1. trigonal WB2S4 in P-3m1, #164, temperature: 300: Boltzmann equation in r2SCAN+rVV10 direction-averaged lattice contribution to the thermal conductivity at 300 K from Boltzmann transport theory at the r2SCAN level 131.21 W/(m·K), r2SCAN+vdW average phonon linewidth-to-frequency ratio at 300 K 0.2 %, fraction of the phonon thermal conductivity carried by interband tunneling at 300 K (r2SCAN BTE) 0.00 %
2. rhombohedral YOF in R-3m, temperature: 300: r²SCAN κL along the highest-κ direction at 300 K (r2SCAN, BTE) 8.44 W/(m·K), average LTC at 300 K excluding isotope scattering, from r2SCAN Boltzmann transport calculations 7.57 W/(m·K), four-phonon (4ph) share of scattering among the phonons responsible for heat transport at 300 K from the Peierls–Boltzmann equation in r2SCAN 6.0 %, phonon MFP at 50% of cumulative κL at 300 K from the Boltzmann transport equation with r2SCAN 20.2 nm, lattice thermal conductivity along the a axis at 300 K from the Boltzmann transport equation with r2SCAN 8.44 W/(m·K), b-axis κl at T = 300 K obtained by solving the BTE with the r²SCAN functional 8.44 W/(m·K)
3. tetragonal sodium holmium fluoride in I4_1/a, #88, gap: HSE06, wavelength: 589, thickness: 500: r2SCAN with independent particles and HSE06's gap spread of the absorption onset energy E_onset between polarisations 0.08 eV, α at λ = 589 nm 0.00 per μm, theoretical maximum solar cell efficiency for a film 500 nm thick 0.0 %, IPA optical dielectric constant 2.14, Abbe number Vd 106.0
4. rhombohedral In3BrCl3 (10-10) in R3c, #161: r2SCAN+rVV10 (remark: perhaps lowered by a distortion) surface energy 0.27 J m-2
5. orthorhombic Mo2Nb2C3 in Cmmm, #65: r²SCAN magnetic moment 0.00 μB per atom
6. orthorhombic SiOS in C222_1, #20: vdW-DF-cx average volume per atom 17.2 Å³/atom
7. rhombohedral KNbO3 in R3m: r²SCAN maximum electromechanical coupling coefficient k_t² 56.2 %, largest e33 over all crystal orientations 7.37 C/m2, max. clamped-film piezoelectric constant e31,f 14.82 C/m2, g33,max 114.0 mV m/N, max. harvester FoM e31,f²/ε 135.8 GPa, hydrostatic charge constant (dh) 21.5 pC/N
8. Mg3AuGa3 in C2/m: r²SCAN transport spin polarisation Pt (negative for minority spin) 0.00 %, minimum directional plasma frequency 3.95 eV, highest Drude plasma frequency along any direction 7.02 eV, resistivity–MFP product 16.4 10⁻¹⁶ Ω m², ρ0λ along the optimal transport axis 10.4 10⁻¹⁶ Ω m², ρλ along the worst axis 25.9 10⁻¹⁶ Ω m²